At the r²SCAN level, LiZrIrSn (P6$_3$mc) shows a magnetization M of 0.00 Bohr magnetons per atom.
According to HSEsol, Cs$_2$NaGaP$_2$ (Ibam) has a magnetization M of 0.00 Bohr magnetons per atom.
At the r2SCAN+D4 level, C$_5$H$_7$S$_2$Cl (C2/c) shows a magnetization M of 0.00 Bohr magnetons per atom.
According to GGA-PBE, MnZn$_2$ (P6/mmm) has a magnetization M of 0.00 Bohr magnetons per atom.
According to r²SCAN, LaNpF$_6$ (Amm2) (remark: the magnetic order is undecided) has a magnetization M of 0.50 Bohr magnetons per atom.
According to GGA-PBE, Dy$_3$Au$_8$In$_5$ (Pm$\bar{3}$m) (remark: 4f moments left out) has a magnetization M of 0.00 Bohr magnetons per atom.
At the HSE level, TlBa$_2$NbO$_6$ (R$\bar{3}$) shows a magnetization M of 0.00 Bohr magnetons per atom.
At the HSE level, K$_2$GeSe$_3$ (P$\bar{1}$) shows a magnetization M of 0.00 Bohr magnetons per atom.
According to GGA-PBE, BeBON (P3m1) has a magnetization M of 0.00 Bohr magnetons per atom.
At the r²SCAN level, TaOsIr (P6$_3$/mmc) shows a magnetization M of 0.00 Bohr magnetons per atom.
According to r2SCAN+rVV10, ThS$_2$O$_7$(SO$_4$) (C2) has a magnetization M of 0.00 Bohr magnetons per atom.
According to DFT-LDA, Ti$_4$C$_3$N (Pm$\bar{3}$m) has a magnetization M of 0.00 Bohr magnetons per atom.
According to r²SCAN, LiBaMg (Cmcm) has a magnetization M of 0.00 Bohr magnetons per atom.
According to r²SCAN, TaMnB (Pnma) has a magnetization M of 0.00 Bohr magnetons per atom.
According to r²SCAN, La$_2$CuO$_3$F$_2$ (Cccm) has a magnetization M of 0.00 Bohr magnetons per atom.
At the r²SCAN level, MoMn$_3$B$_4$ (Imm2) (remark: the magnetic order is undecided) shows a magnetization M of 0.00 Bohr magnetons per atom.